- BaMg11Pd in C2/m, monoclinic: r2SCAN states at the Fermi level 0.52 per eV per atom
- CaPd8Cu4 in I4/mmm, tetragonal: r2SCAN mean interband ε2 from 800 to 2500 nm 37
- Ca3Fe2Si3O12 in Ia-3d: r2SCAN+U net magnetic moment 0.00 μB/atom
- Zr3Ir2PdZn3 in P-62m, hexagonal: r2SCAN shear modulus 46.3 GPa, Young's modulus 127 GPa, Poisson ratio 0.37, density 10.4 g/cm³, hydrostatic bulk modulus 155 GPa, universal anisotropy index 1.1
- NaBa3Gd3Si6O20 in Ama2: r2SCAN hole mass (along c) 18 m_e
- C9H11N3O2 in P-1, triclinic: r2SCAN+rVV10 shifted to the HSE06 gap refractive index at long wavelengths 1.70, electronic permittivity 2.89, refractive index at 589 nm 1.73, birefringence at long wavelengths 0.325, birefringence at 589 nm 0.372, Abbe number 28
- RbYSiO4 in P2_1/m, monoclinic: r2SCAN nearest neighbours (Si–O) 1.62 Å, nearest neighbours (Y–O) 2.27 Å, nearest neighbours (Rb–O) 2.81 Å
- KTlAgBr5 in C2/c, monoclinic: r2SCAN+rVV10 mean Bader basin volume (K) 23.0 Å³, mean Bader basin volume (Tl) 25.0 Å³, mean Bader basin volume (Ag) 21.2 Å³, mean Bader basin volume (Br) 39.5 Å³